Simulation summary

Task: estimate the HSE06 on r2SCAN geometries result for an O atom (bonded to 1 In and 2 Ga; 2.92 Å from the defect) at interstitial H (charge -1; as a hydroxyl; nearest metals Ga at 2.4 Å, Ga at 2.6 Å, In at 2.6 Å, Ga at 2.7 Å and In at 3.0 Å) in indium gallium oxide (amorphous, 1 In per 2 Ga) (remark: such values missed their lab check; a learned potential made the glass; metals trap two of the electrons, and in HSE06 such forms are almost never as stable as charge +1).
Answer: quadrupole coupling C_Q of ¹⁷O 5.03 MHz